Simulation summary

Within HSE06 on r²SCAN geometries, an O atom (bonded to 1 In, 1 Ga and 2 Zn; 2.76 Å from the defect) at an O vacancy (charge 0; the missing O was bonded to 2 In and 1 Ga; nearest metals Ga at 1.6 Å, In at 1.9 Å, In at 2.6 Å, Zn at 2.7 Å and Zn at 2.9 Å) in amorphous oxide with a metal composition of In:Ga:Zn = 2:1:1 (remark: such values missed their lab check; a learned potential made the glass) is found to have a quadrupole coupling C_Q of ¹⁷O of -1.73 MHz.
the first transition state in the aqueous oxidation of the Ge-H bond of Ge(SiH3)2F-H (a cluster model of SiGe) by H2O2 (3 further explicit waters, etchant at 1 mol/L, multistep oxidation; at this point: Ge-O forms and 2 H transfers) was studied in B3LYP-D4/C-PCM, where its Ge-H distance (bond to the leaving group) equals 1.543 Å, its magnitude of the imaginary frequency equals 354 cm-1, its Ge-O distance (forming bond) equals 2.132 Å and its angle between the forming bond and the bond to the leaving group equals 87 degrees.
the Ca adatom on Al-terminated I4/mmm Al4Ca(112) (ideal cut, lowest-energy termination) was studied in RPBE + transition-state theory with r²SCAN vibrations (remark: the same calculation in r2SCAN missed its lab check on pure metals' adatoms), where its log10 of the defect's own diffusion coefficient in cm²/s at 300 °C (across [-110]) equals -11.1, its log10 of the surface mass-transport diffusivity δD in cm³/s at 100 °C (across [-110], stoichiometric crystal) equals -36.5, its log10 of the surface mass-transport diffusivity δD in cm³/s at 300 °C (across [-110], stoichiometric crystal) equals -26.2 and its log10 of the surface mass-transport diffusivity δD in cm³/s at 400 °C (across [-110], stoichiometric crystal) equals -23.3.
Within r²SCAN, an O atom (bonded to 2 In and 2 Ga; to 1 In and 2 Ga without the defect; 3.98 Å from the defect) at an O vacancy holding two H (charge +2; as one H on metal and a hydroxyl; the missing O was bonded to 3 Ga; nearest metals Ga at 2.0 Å, Ga at 2.2 Å, Ga at 2.6 Å, Ga at 3.2 Å and Ga at 3.4 Å) in amorphous oxide of In and Ga in the atomic ratio 1:5 (remark: such values missed their lab check; a learned potential made the glass; the sign means little, as η is near 1) is found to have a quadrupole coupling C_Q of ¹⁷O of -2.06 MHz and a field-gradient asymmetry η of 0.98.
decomposition of adsorbed Co(PF3)2 to adsorbed Co(PF3) and adsorbed PF3 on the Co(0001) surface was studied in harmonic transition-state theory on rev-vdW-DF2 (remark: this method missed its lab check on barriers; a bond is so stretched that an adsorbate may be little more than its pieces; a ligand is bound by another atom than usual; the saddle is mainly another motion than the bond's breaking; further bonds break past the saddle), where its log10 of the forward rate constant in s⁻¹ (200 °C) equals 10.9, its log10 of the forward rate constant in s⁻¹ (300 °C) equals 11.2, its log10 of the forward rate constant in s⁻¹ (400 °C) equals 11.4 and its log10 of the backward rate constant in s⁻¹ (300 °C, per site at unit coverages) equals 10.0.
Within CCSD(T)//PBE0-D3(BJ), the gas-phase reaction TaMe5 + H2S → TaMe4(SH) + CH4 (remark: not checked against measurements; the barrier from the reactants' complex may be much higher) is found to have an activation enthalpy at 298 K (one step, from separated reactants) of 22.0 kJ/mol.
A P atom occupying an O lattice site in InGaZnO4 (indium gallium zinc oxide) (space group P2/m, No. 10) (Ga and Zn ordered in rows, charge +2, spin 1/2, on the O site with 2 Ga and 2 Zn at a mean 2.03 Å, about C1 symmetry, nucleus: O with 1 P at 1.61 Å and 1 In at 2.20 Å, 1.61 Å from the atom with the most spin) was studied in r²SCAN on HSE06 geometries (remark: this charge is never the stable one; the sign means little, as η is near 1), where its quadrupole coupling eQVzz/h of ¹⁷O equals -6.25 MHz.
Within r²SCAN + Landauer transport, the fcc Rh(111)/hcp Ti(0001)/fcc Rh(111) junction with 7 atomic layers of Ti (stack listed bottom to top, 16:13:16 surface unit cells, maximum strain 1%, twist between close-packed rows of successive crystals 14° then 14°, leads twinned) (remark: this method missed its lab check on sharp joins of pure metals; an idealized interface) is found to have a specific resistance of 3.63 fΩ m², a mean electron reflection probability of 89.0 % and a Landauer conductance per area of 0.2453 ×10¹⁵ S/m².
Within rev-vdW-DF2//r²SCAN+rVV10, the reaction O(surface) + F2(g) → 2 F(surface) + 1/2 O2(g) on rearranged form of fluorinated monoclinic HfO2(-111), with F, after replacing 2.3 O per nm² by 2 F each (1.31 nm² cell) (remark: not checked against measurements; a rebuilt layer, which a real surface needn't reach) is found to have a mean reaction energy (from zero up to this coverage) of -4.22 eV.
Within r²SCAN, Y-doped polar orthorhombic Hf0.5Zr0.5O2 (Pca2₁) with Y on 6.25% of cation sites and charge-compensating vacancies on 1.56% of O sites (film constrained in plane to the (001) net of the polar phase, biaxially strained by -1%, own lowest-energy orientation, alloy modeled by one Hf15Zr15Y2O63 SQS) (remark: not checked against measurements) is found to have an energy relative to the polar Pca21 film of 0.0 meV per formula unit.
Methoxo(methyl)bis(methylcyclopentadienyl)hafnium adsorbed on OH-terminated amorphous Al2O3 (7.2 OH nm⁻²) (A = 2.22 nm² per cell) was studied in rev-vdW-DF2//r²SCAN+rVV10 (remark: not checked against measurements; includes a rearrangement of the surface; one patch of a glass that a learned potential made; the slab has a lower form), where its molecular adsorption energy (negative if bound) equals -1.17 eV.
A C atom (in C9H9O3Ru; bonded to 3 C and Ru) of the adsorbed product of the step Ru(dmbd)(CO)3 → C9H9O3Ru* + H* (Ru(dmbd)(CO)3 dissociates at a C-H bond of one of the diene's methyls; dmbd = 2,3-dimethylbutadiene) on clean (0001) surface of ruthenium (adsorbate coverage of 0.99 per nm²) was studied in r²SCAN ΔSCF on r²SCAN+rVV10 geometries (remark: its lab check passed, but had no case like this; the product may have lower forms), where its core-level C 1s binding energy (from the Fermi level, calibrated to one measured line) equals 285.39 eV.
Within transition-state theory on HSE06-D3(BJ)//r²SCAN+rVV10, Ge2H6 adsorbed on amorphous Si3N4 with 4.3 NH2 and 4.3 NH per nm² (1.16 nm² cell) (remark: not checked against measurements; one patch of a glass that a learned potential made; the slab has a lower form) is found to have a Arrhenius activation energy of molecular desorption (250 °C) of 0.55 eV, a log10 of the rate constant of molecular desorption in s⁻¹ (150 °C) of 9.5, a log10 of the rate constant of molecular desorption in s⁻¹ (250 °C) of 10.7, a log10 of the rate constant of molecular desorption in s⁻¹ (350 °C) of 11.6 and a log10 of the rate constant of molecular desorption in s⁻¹ (450 °C) of 12.1.
the gas-phase reaction CH3CH(CH3)NC(CH3)NC(CH3)CH3 → CH3C(CH3)NC(CH3)NH + CH3CHCH2 was studied in PBE0-D3(BJ) (remark: the same calculation in ωB97M-V missed its lab check on main-group barriers), where its activation enthalpy at 298 K (one step) equals 258.1 kJ/mol and its activation entropy at 298 K and 1 bar (one step) equals -5 J/(mol K).
The band of the bend of SiH bonded to three Si (6 modes per cell) at the reacting site before the step N-H* + HfCl4 → N-HfCl3* + HCl on NH2/H-terminated Si(100)-(2×1) (one of each per dimer, all NH2 on the same side of the dimer row) (in-plane cell area of 1.2 nm²) was studied in rev-vdW-DF2, where its harmonic wavenumber (intensity-weighted mean) equals 589 cm-1.
Within PBEsol (partly with r²SCAN force constants) + T-matrix and Boltzmann transport, a Mo atom occupying a Si lattice site in β-carborundum (neutral charge state, spin moment 2 μ_B, defect density 1×10²⁰ cm⁻³) (remark: the same calculation in r2SCAN missed its lab check; leaves out scattering by the defect's spin or reorientation; from a small supercell, whose images affect the defect strongly) is found to have a mean phonon-defect scattering rate (2 THz) of 1.0 ns⁻¹, a mean phonon-defect scattering rate (3 THz) of 17 ns⁻¹, a mean phonon-defect scattering rate (4 THz) of 630 ns⁻¹, a mean phonon-defect scattering rate (6 THz) of 66 ns⁻¹, a mean phonon-defect scattering rate (8 THz) of 86 ns⁻¹ and a mean phonon-defect scattering rate (12 THz) of 82 ns⁻¹.
One Ar atom in low-density SiO2 glass (transition state at a single cell's bottleneck: centre to nearest atom of the empty glass 2.36 Å, ring composition 8 Si and 8 O, shortest guest–glass separation Ar···O 2.73 Å) was studied in r²SCAN+rVV10 (remark: the glass is a bond-switching model), where its harmonic wavenumber of the guest with the glass held still (highest mode) equals 220 cm-1 and its harmonic wavenumber of the guest with the glass held still (2nd highest mode) equals 120 cm-1.
gaseous HfF4(py) (name: tetrafluoro(pyridine)hafnium) was studied in ωB97M-V//ωB97X-D3(BJ), where its C 2p share of the orbital emptied by vertical ionization equals 98 % and its root-mean-square radius of the orbital emptied by vertical ionization equals 1.7 Å.
Within rev-vdW-DF2, CHC adsorbed on O-precovered Mo(110) with 6.2 O atoms per nm² (in-plane cell area 1.12 nm²) (remark: this method missed its lab check on clean surfaces) is found to have a formation energy (against CH4(g) and H2(g)) of 1.74 eV and a change in adsorption energy from the clean surface (positive if weaker) of 0.69 eV.
Within r²SCAN, an O atom (bonded to 2 In and 1 Ga at 1.89 to 2.13 Å) in amorphous In-Ga-Zn oxide (In:Ga:Zn = 4:1:1) (defect-free, quenched sample 1) (remark: such values missed their lab check; a learned potential made the glass) is found to have a quadrupole coupling C_Q of ¹⁷O of 5.74 MHz and a field-gradient asymmetry η of 0.11.
Within transition-state theory on RPBE//r²SCAN+rVV10, the reaction AsH3(g) → AsH2* + H* (dissociative adsorption; AsH2 goes to the Ge atom and H to the Sn atom) at the two atoms of one dimer (bare Ge and bare Sn) on clean Ge(001)-2×1 (2.56 nm² cell) (remark: r2SCAN+rVV10 missed its lab check on barriers) is found to have a log10 of the rate of crossing the barrier in s⁻¹ (from the gas at 1 Torr, per free site, 300 °C) of -4.0, a log10 of the rate of crossing the barrier in s⁻¹ (from the gas at 1 Torr, per free site, 400 °C) of -3.1, a log10 of the rate of crossing the barrier in s⁻¹ (from the gas at 1 Torr, per free site, 500 °C) of -2.3 and a log10 of the rate constant of crossing the barrier in s⁻¹ (from the adsorbed state, 300 °C) of 5.2.
a free pair of neutral magnesium and cobalt atoms (lowest-energy electronic solution found, vs. two non-interacting atoms) was studied in scalar-relativistic r²SCAN (remark: not checked against measurements), where its interaction energy (0.15 Å apart) equals 10954.0 eV, its interaction energy (0.2 Å apart) equals 6248.4 eV, its interaction energy (0.25 Å apart) equals 3966.8 eV, its interaction energy (0.3 Å apart) equals 2642.9 eV, its interaction energy (0.35 Å apart) equals 1775.5 eV and its interaction energy (0.4 Å apart) equals 1227.8 eV.
Within rev-vdW-DF2 on r²SCAN+rVV10 geometries, one Cs atom on free-standing pristine monolayer 1H-MoTe2 (remark: not checked against measurements) is found to have a barrier to pass through the sheet from where it lands of 7.16 eV and a barrier to pass through the sheet from its deepest site of 7.19 eV.
Ir (single atom) / pristine free-standing graphene was studied in HSE06+rVV10 on r²SCAN+rVV10 geometries (remark: the same calculation in r2SCAN+rVV10 missed its lab check), where its binding energy (at its deepest site, against the free atom, positive if bound) equals 1.17 eV and its energy relative to the free atom (at the transition state for passing through) equals 6.56 eV.